{"compound": "Ca3Nb3Ir6Al2Zn", "space_group": "F222, orthorhombic", "method": "r2SCAN-L", "remark": "doubtful: it includes the strain energy of another functional's geometry", "enthalpy of mixing ΔH_mix from the I-4m2 end members CaNbIr2Al and CaNbIr2Zn [meV per atom]": -6.076}